Calculated properties

Q: What does r2SCAN give for SiGe (F-43m) at 6.25% B occupancy of the Si site (1.5×10²¹ B atoms per cm³) (ordered alloy supercell, periodic charge-neutral doping, pristine r2SCAN lattice constants) (remark: the same calculation in HSE06 missed its lab check)?
A: The relative change in the optical effective mass due to spin-orbit coupling for the undoped host at the same hole density in the rigid-band approximation is 5 %.

Q: What does r2SCAN give for Ge-doped InAs (F-43m, 2.8×10²⁰ cm⁻³, 1.56% of In sites substituted) (periodic neutral dopants, pristine r2SCAN+rVV10 cell) (remark: the same calculation in HSE06 missed its lab check)?
A: The change in optical m* on switching on spin-orbit coupling for the pristine host in the rigid-band approximation (RBA) at the same n-type carrier density is 0.0 %.

Task: estimate the r2SCAN on r2SCAN+rVV10 geometries result for 2H-MoSe2 (P63/mmc) with As on 1.56% of the Se sites (5.0×10²⁰ cm⁻³) (bulk layered crystal, periodic array of neutral dopants, at the undoped r2SCAN+rVV10 lattice) (remark: the same calculation in HSE06 missed its lab check).
Answer: relative change in the optical effective mass due to spin-orbit coupling for the undoped host at the same hole density in the rigid-band approximation 0.0 %

Q: What does r2SCAN give for GaN (P63mc) with Be on 2.78% of the Ga sites (1.2×10²¹ cm⁻³) (periodic array of neutral dopants, at the undoped r2SCAN lattice) (remark: the same calculation in HSE06 missed its lab check)?
A: The relative change in the optical effective mass due to spin-orbit coupling for the undoped host at the same hole density in the rigid-band approximation is 0.0 %.